Calculated properties

DFT (LDA) run on V2CdBr6, sheet finished: largest spin moment on one atom = 2.770 μB
DFT-r2SCAN run on ScAg2In4 (P4/mmm, #123), Cd atom occupying an In lattice site, substitution level 1/16 finished: substitution energy = 0.1 eV